## ZrRhGe (Pnma, #62)
r2SCAN+rVV10 results
shear modulus: 90 GPa
elastic modulus (E): 231 GPa